With LAK ΔSCF on r²SCAN geometries, we obtain for an In atom (with a share of the trapped electrons; neighbours O at 2.11, 2.19 and 2.24 Å; nearest metal Ga at 2.62 Å; 1.77 Å from the defect) at an O vacancy holding one H (charge -1; as H on metal; the missing O was bonded to 2 In and 1 Ga; nearest metals Ga at 1.5 Å, In at 1.8 Å, In at 2.3 Å, Ga at 3.0 Å and Ga at 3.3 Å) in amorphous In-Ga oxide (In:Ga = 1:1) (remark: not checked against measurements; a learned potential made the glass; it may ionize in a larger cell; metals trap two of the electrons, and in HSE06 such forms are almost never as stable as charge +1; without the cell's charged background, about 0.2 eV higher per unit of positive charge) a core-level In 3d binding-energy shift (relative to its element's mean in the defect-free film) of -0.33 eV.